[r²SCAN] L12 Fe3Pd (Pm-3m), (111) surface, 4.3 Å film: magnetic moment = 2.41 Bohr magnetons per atom
[PBEsol] hexagonal ordered FeSe0.5Te0.5(11-20) surface (P-6m2), 3.9 Å thick layer: magnetic moment = 0.68 Bohr magnetons per atom
[PBE] monoclinic Fe2Ni3(100) surface (C2/m), 7.2 Å thick layer: magnetic moment = 1.49 Bohr magnetons per atom
[PBEsol] FePdPb4 (I422): magnetic moment = 0.40 Bohr magnetons per atom
[PBEsol] cubic Co(001) surface (Fm-3m), 19.4 Å thick layer: magnetic moment = 1.69 Bohr magnetons per atom
[PBE] L11 NiCu(11-20) surface (R-3m), 7.5 Å thick layer: magnetic moment = 0.20 Bohr magnetons per atom
[PBEsol] CoCu2 (Fm-3m), (110) surface, 9.8 Å film: magnetic moment = 0.62 Bohr magnetons per atom
[PBEsol] Pd, film, in (10-10) orientation,, t ≈ 9 Å, outermost Pd atoms replaced with Co: magnetic moment = 1.13 Bohr magnetons per atom